Within SevenNet-l3i5 (machine-learned potential), Cs4F2ICl [P4/m] (remark: doubtful: the cell and its end members may not have kept one structure) is found to have an energy of mixing from Cs2FI and Cs2FCl in the P4/mbm structure of 7.186 meV/atom.